Simulation summary

## K$_{3}$TiTa$_{2}$O$_{9}$ (space group P$\bar{3}$m1), neutral vacancy on the O sublattice ($\mathrm{V_{O}}$) (next to 1 Ta and 1 Ti), 30-atom cell, from the pure elements
r2SCAN+rVV10 results
E$_{form}$: 0.10 eV

## Sn$_{5}$Ge$_{3}$Si$_{4}$ (space group Pm), neutral Si-on-Sn antisite ($\mathrm{Si_{Sn}}$) (site 5 of 5), 24-atom cell, from the pure elements
HSE06 results
remark: doubtful: it includes the strain energy of another functional's geometry
E$_{form}$: 0.01 eV

## RhPd14Ag (space group Amm2), neutral Ag-on-Pd antisite (site 3 of 7), 48-atom cell, from the pure elements
r2SCAN+D3(BJ) results
remark: doubtful: it includes the strain energy of another functional's geometry
E$_{form}$: -0.03 eV

## Ca$_{2}$BiTaO$_{6}$ (space group R$\bar{3}$), neutral vacancy on the Ca sublattice ($\mathrm{V_{Ca}}$), 30-atom cell, from the pure elements
optB88-vdW results
remark: doubtful: it includes the strain energy of another functional's geometry
E$_{form}$: 7.65 eV

## Cs$_{2}$PbCl$_{6}$ (cesium hexachloroplumbate(IV)) (space group P$\bar{3}$), neutral vacancy on the Cl sublattice ($\mathrm{V_{Cl}}$), 27-atom cell, from the pure elements
MACE-MPA-0 (machine-learned potential) results
E$_{form}$: 0.97 eV

## Ti$_{4}$Cu$_{3}$Al (space group P4mm), neutral vacancy on the Ti sublattice ($\mathrm{V_{Ti}}$) (site 4 of 4), 32-atom cell, from the pure elements
PBEsol results
E$_{form}$: 2.66 eV

## Mg2Ga3AlO8 (space group C2/m), neutral O vacancy (next to 1 Al, 2 Ga and 1 Mg), 28-atom cell, from the pure elements
HSE06 results
remark: doubtful: it includes the strain energy of another functional's geometry
E$_{form}$: 5.36 eV

## tetragonal Zn4CsAs3 (space group P4/mmm), point defect V(As)[0] (8-fold site), 32-atom cell, from the pure elements
MACE-MPA-0 (machine-learned potential) results
E$_{form}$: 1.34 eV